Q: What does TPSS give for CrWMo2Pt8 (I4/mmm) (remark: doubtful: it includes the strain energy of another functional's geometry)?
A: The formation energy per atom is -0.3 eV/atom.

Q: What does DFT (PBEsol) give for W3Ge (Pm-3n)?
A: The formation energy per atom is 0.1 eV/atom.